Compound  Symmetry  System  measured  Theory  Result
tetragonal ordered Pd₄Te₀.₅S₀.₅  P-4  -  -  PBEsol  cell volume per atom 15.5 Å³ per atom
hexagonal beryllium nitride  P6₃/mmc  -  density = 2.71 g/cm³ (β, hexagonal, theoretical (X-ray) density), a = 2.841, c = 9.693 Å (β)  r2SCAN  D_calc 2.688 g cm⁻³; average nearest-neighbor distance ⟨d_NN⟩ 1.686 angstrom; unit-cell parameter a 2.840 angstrom; unit-cell parameter c 9.741 angstrom; Be-site bond distance averaged over the first neighbor shell 1.738 angstrom
Mg2SSe  I-42d  -2% biaxial strain in the (001) plane  -  HSE06  theoretical electronic band gap 4.07 eV
WMo2VC4  Pmm2  -  -  PBEsol  compression modulus 361 GPa